Formula	Case	Theory	Remark	Result
GeSe2 in non-crystalline form	one H2O molecule, at one cell's bottleneck, in a ring of 10 Ge and 10 Se atoms, centred 2.46 Å from the nearest atom of the undisturbed glass, closest contact H to Se 2.33 Å	rev-vdW-DF2 on r2SCAN+rVV10 geometries	not checked against measurements; a learned potential made the glass; one of the path's saddles is unconfirmed, so the barrier may be too low	gas permeation barrier, taken as the maximum insertion energy along the easiest path through the glass with respect to the free gas -0.10 eV; migration barrier from the lowest-energy site to the highest saddle point on the most favorable path through the glass 0.46 eV
Na2Si2O5 in non-crystalline form	one He atom, at one cell's bottleneck, in a ring of 1 Na, 5 Si and 6 O atoms, centred 1.51 Å from the nearest atom of the undisturbed glass, closest contact He to Na 2.01 Å	PBE0-D3(BJ) on r2SCAN+rVV10 geometries	not checked against measurements; a learned potential made the glass; the top is approximate, as no saddle converged	gas permeation barrier, taken as the maximum insertion energy along the easiest path through the glass with respect to the free gas 0.65 eV; migration barrier from the lowest-energy site to the highest saddle point on the most favorable path through the glass 0.63 eV
amorphous ZnSnO3	one H2 molecule	r2SCAN on r2SCAN+rVV10 geometries	not checked against measurements; a learned potential made the glass; for the intact gas, which may also react with the glass; in some cells one of the path's saddles is unconfirmed, so the barrier may be too low, or a lower path may be missing, or the gas reacts beyond the saddle, or the energy may include a settling of the glass	median permeation barrier over 3 cells (highest point on the lowest-barrier path through the glass, relative to the free gas) 1.79 eV
x = 1.5 composition of a-SiOₓ modeled by Si44O66	one He atom, at one cell's bottleneck, in a ring of 7 Si and 6 O atoms, centred 2.16 Å from the nearest atom of the undisturbed glass, closest contact He to O 2.34 Å	r2SCAN+rVV10	not checked against measurements; the glass is a bond-switching model	gas permeation barrier, taken as the maximum insertion energy along the easiest path through the glass with respect to the free gas 0.31 eV; migration barrier from the lowest-energy site to the highest saddle point on the most favorable path through the glass 0.35 eV; ΔZPE (permeation barrier) 0.05 eV
amorphous Ga2O3	one triplet O2 molecule, at one cell's bottleneck, in a ring of 5 Ga and 5 O atoms, centred 1.66 Å from the nearest atom of the undisturbed glass, closest contact O to Ga 2.28 Å	r2SCAN+rVV10	not checked against measurements; a learned potential made the glass; bonds of the glass change; the search can miss sites where the gas takes an electron or reacts; a lower path may be missing	gas permeation barrier, taken as the maximum insertion energy along the easiest path through the glass with respect to the free gas 2.92 eV; migration barrier from the lowest-energy site to the highest saddle point on the most favorable path through the glass 2.36 eV; ΔZPE (permeation barrier) 0.05 eV
Si30B8O72 glass (a borosilicate with cation ratio B:Si = 4:15)	one CO2 molecule, at one cell's bottleneck, in a ring of 6 Si, 2 B and 8 O atoms, centred 1.98 Å from the nearest atom of the undisturbed glass, closest contact C to O 2.32 Å	rev-vdW-DF2 on r2SCAN+rVV10 geometries	not checked against measurements; the glass is a bond-switching model	gas permeation barrier, taken as the maximum insertion energy along the easiest path through the glass with respect to the free gas 0.83 eV; migration barrier from the lowest-energy site to the highest saddle point on the most favorable path through the glass 1.26 eV
TiSi2O6 in non-crystalline form	one Cl2 molecule	PBE0-D3(BJ) on r2SCAN+rVV10 geometries	not checked against measurements; a learned potential made the glass; for the intact gas, which may also react with the glass; in some cells counted from a lower form of the glass, or a lower path may be missing	median permeation barrier over 5 cells (highest point on the lowest-barrier path through the glass, relative to the free gas) 1.89 eV; median diffusion barrier over 5 cells (highest point on the lowest-barrier path through the glass, relative to the lowest-energy site) 2.38 eV
InGaZnO4 in non-crystalline form	one Ar atom, at one cell's bottleneck, in a ring of 3 Ga, 2 In and 5 O atoms, centred 1.79 Å from the nearest atom of the undisturbed glass, closest contact Ar to O 2.47 Å	r2SCAN+rVV10	not checked against measurements; a learned potential made the glass; bonds of the glass change; a lower path may be missing	gas permeation barrier, taken as the maximum insertion energy along the easiest path through the glass with respect to the free gas 4.64 eV; migration barrier from the lowest-energy site to the highest saddle point on the most favorable path through the glass 4.16 eV; ΔZPE (permeation barrier) 0.04 eV
CaMgSi2O6 in non-crystalline form	one N2 molecule, at one cell's bottleneck, in a ring of 2 Ca, 1 Mg, 3 Si and 6 O atoms, centred 1.46 Å from the nearest atom of the undisturbed glass, closest contact N to O 2.38 Å	r2SCAN+rVV10	not checked against measurements; a learned potential made the glass; bonds of the glass change; a lower path may be missing	gas permeation barrier, taken as the maximum insertion energy along the easiest path through the glass with respect to the free gas 2.91 eV; migration barrier from the lowest-energy site to the highest saddle point on the most favorable path through the glass 2.30 eV; ΔZPE (permeation barrier) 0.06 eV
Ta2O5 in non-crystalline form	one triplet O2 molecule, at one cell's bottleneck, in a ring of 6 Ta and 6 O atoms, centred 1.8 Å from the nearest atom of the undisturbed glass, closest contact O to O 2.25 Å	r2SCAN on r2SCAN+rVV10 geometries	not checked against measurements; a learned potential made the glass; bonds of the glass change; the search can miss sites where the gas takes an electron or reacts; the barrier is only a lower bound for its path; one of the path's saddles is unconfirmed, so the barrier may be too low; a lower path may be missing	gas permeation barrier, taken as the maximum insertion energy along the easiest path through the glass with respect to the free gas 3.54 eV; migration barrier from the lowest-energy site to the highest saddle point on the most favorable path through the glass 2.82 eV
GeO2 in non-crystalline form	one triplet O2 molecule, at one cell's bottleneck, in a ring of 8 Ge and 8 O atoms, centred 1.44 Å from the nearest atom of the undisturbed glass, closest contact O to O 2.57 Å	PBE0-D3(BJ) on r2SCAN+rVV10 geometries	not checked against measurements; a learned potential made the glass; bonds of the glass change; the search can miss sites where the gas takes an electron or reacts; the barrier is only a lower bound for its path	gas permeation barrier, taken as the maximum insertion energy along the easiest path through the glass with respect to the free gas 1.32 eV; migration barrier from the lowest-energy site to the highest saddle point on the most favorable path through the glass 1.56 eV
WO3 in non-crystalline form	one N2 molecule, at one cell's bottleneck, centred 3.27 Å from the nearest atom of the undisturbed glass, closest contact N to O 3.15 Å	r2SCAN on r2SCAN+rVV10 geometries	not checked against measurements; a learned potential made the glass; its cells are open ones, with large voids; the gas only turns or shifts at the saddle; a lower path may be missing; the top is approximate, as no saddle converged	gas permeation barrier, taken as the maximum insertion energy along the easiest path through the glass with respect to the free gas -0.04 eV; migration barrier from the lowest-energy site to the highest saddle point on the most favorable path through the glass 0.07 eV
amorphous HfO2	one triplet O2 molecule, at one cell's bottleneck, in a ring of 4 Hf and 4 O atoms, centred 1.77 Å from the nearest atom of the undisturbed glass, closest contact O to O 2.09 Å	PBE0-D3(BJ) on r2SCAN+rVV10 geometries	not checked against measurements; a learned potential made the glass; the search can miss sites where the gas takes an electron or reacts; for the intact gas, which may also react with the glass; the gas is partly an ion, which semilocal DFT favours; some of the gas's spin passes to the glass; a lower path may be missing	gas permeation barrier, taken as the maximum insertion energy along the easiest path through the glass with respect to the free gas 4.90 eV; migration barrier from the lowest-energy site to the highest saddle point on the most favorable path through the glass 3.29 eV
amorphous In2O3	one H2 molecule, at one cell's bottleneck, in a ring of 4 In and 4 O atoms, centred 1.42 Å from the nearest atom of the undisturbed glass, closest contact H to O 1.79 Å	PBE0-D3(BJ) on r2SCAN+rVV10 geometries	not checked against measurements; a learned potential made the glass; for the intact gas, which may also react with the glass	gas permeation barrier, taken as the maximum insertion energy along the easiest path through the glass with respect to the free gas 1.89 eV; migration barrier from the lowest-energy site to the highest saddle point on the most favorable path through the glass 1.93 eV
amorphous ZrSiO4	one H2 molecule, at one cell's bottleneck, in a ring of 3 Zr, 3 Si and 6 O atoms, centred 1.27 Å from the nearest atom of the undisturbed glass, closest contact H to O 1.94 Å	rev-vdW-DF2 on r2SCAN+rVV10 geometries	not checked against measurements; a learned potential made the glass; bonds of the glass change	gas permeation barrier, taken as the maximum insertion energy along the easiest path through the glass with respect to the free gas 1.53 eV; migration barrier from the lowest-energy site to the highest saddle point on the most favorable path through the glass 1.51 eV
MgAl2O4 in non-crystalline form	one Kr atom, at one cell's bottleneck, in a ring of 4 Al, 1 Mg and 5 O atoms, centred 1.98 Å from the nearest atom of the undisturbed glass, closest contact Kr to O 2.49 Å	rev-vdW-DF2 on r2SCAN+rVV10 geometries	not checked against measurements; a learned potential made the glass; bonds of the glass change; a lower path may be missing	gas permeation barrier, taken as the maximum insertion energy along the easiest path through the glass with respect to the free gas 7.46 eV; migration barrier from the lowest-energy site to the highest saddle point on the most favorable path through the glass 4.40 eV